First-principles data

DFT-PBEsol gives Pb4S7O (space group R3, no. 146) (remark: doubtful: the cell and its end members may not have kept one structure) an energy of mixing from PbO2 and PbS2 in the Pa-3 structure of 93.71 meV/atom.